monoclinic zirconium dioxide, gallium–vacancy defect pair (Ga(Zr)–Va(O)), charge 0, spin 1/2, on the O site with 3 Zr at a mean 2.09 Å, about C1 symmetry, nucleus: Zr with 6 O at 2.04 to 2.26 Å, with the most spin | HSE06 (remark: not checked against measurements; this charge is never the stable one) | quadrupole coupling eQVzz/h of ⁹¹Zr: -54.5 MHz | field-gradient asymmetry η: 0.55
HfZrO4 (HZO) in Pc, fluorine–yttrium defect pair (F(O)–Y(Hf)), polar orthorhombic phase, Hf and Zr in alternate (001) planes, charge +1, spin 1/2, on the O site with 2 Hf and 1 Zr at a mean 2.11 Å, about C1 symmetry, nucleus: Zr with 7 O at 2.05 to 2.24 Å, 2.17 Å from the atom with the most spin | HSE06 (remark: a lower, rearranged state exists) | quadrupole coupling eQVzz/h of ⁹¹Zr: 30.9 MHz | field-gradient asymmetry η: 0.14 | net spin on the atom (in its Voronoi cell): -0.021 electrons | net s spin on the atom (in its PAW sphere): -0.003 electrons | net p spin on the atom (in its PAW sphere): -0.001 electrons | net d spin on the atom (in its PAW sphere): -0.016 electrons